Calculated properties

We ran r2SCAN on the La-Ag-In-Ga compound LaAgInGa$_2$ in C2, monoclinic and found that its volume per atom is 22.2 Å3/atom.